Computed values

r2SCAN predicts that Ta2Ru2CN3 (Pmm2) has a formation energy of -0.33 eV/atom.

r2SCAN predicts that Sr2HgI4 (R-3m) (remark: doubtful: it includes the strain energy of another functional's geometry) has a formation energy of -1.76 eV/atom.

PET-OMAD-S (machine-learned potential) gives CaZn2La (#225) a formation energy of -0.31 eV/atom.

PBEsol gives BaRaCaSO6 (#216) a formation energy of -2.32 eV/atom.

r²SCAN+rVV10 gives Ti6W3NiPd2 (Immm) a formation energy of -0.24 eV/atom.

PET-OMAD-S (machine-learned potential) predicts that In5AlP5As (#156) has a formation energy of -0.24 eV/atom.

r²SCAN-L gives D022 TiAl3 a formation energy of -0.43 eV/atom. Measurements on it find a formation enthalpy of -142.3 kJ/mol (γ).

PET-OMAD-S+D3(BJ) (machine-learned potential) predicts that Hg4Br3Cl3I2 (Fmm2) has a formation energy of -0.63 eV/atom.

HSE06 predicts that BaSrBeAs2 (#36) has a formation energy of -1.01 eV/atom.

MACE-MPA-0 (machine-learned potential) gives Pb3Ta2O8 (#166) a formation energy of -2.15 eV/atom.

optB86b-vdW predicts that La2YLuO6 (#14) (remark: doubtful: it includes the strain energy of another functional's geometry) has a formation energy of -3.74 eV/atom.

LDA gives ordered Cs0.2K0.8H (#12) (remark: doubtful: it includes the strain energy of another functional's geometry) a formation energy of -0.29 eV/atom.

BEEF-vdW predicts that InAl3As3Sb (#156) has a formation energy of -0.29 eV/atom.

r2SCAN predicts that CaAuLiGe2 (#119) has a formation energy of -0.58 eV/atom.

r2SCAN gives ZnYPd2 (P4/mmm) a formation energy of -0.71 eV/atom.

BEEF-vdW gives Sc4PAsSb2 (#10) a formation energy of -1.13 eV/atom.